Computed values

Compound & Symmetry & Functional & Remark & Excess enthalpy over a mechanical mixture of Imm2 Mg$_2$Zn$_3$O$_5$ and Imm2 Mg$_2$Cd$_3$O$_5$ [meV per atom] \\
\hline
ordered Mg$_{0.4}$Zn$_{0.2}$Cd$_{0.4}$O & Cm, No. 8 & r²SCAN+D4 & doubtful: it includes the strain energy of another functional's geometry & 3.827 \\